{"compound": "rocksalt YN", "space_group": "Fm-3m, no. 225", "system": "hole-type charge carriers", "method": "HSE06 + SOC", "maximum power factor per unit relaxation time (PF/τ) at 300 K [×10¹⁰ W/(m K² s)]": 11, "maximum power factor per unit relaxation time (PF/τ) at 600 K [×10¹⁰ W/(m K² s)]": 36, "maximum power factor per unit relaxation time (PF/τ) at 900 K [×10¹⁰ W/(m K² s)]": 84}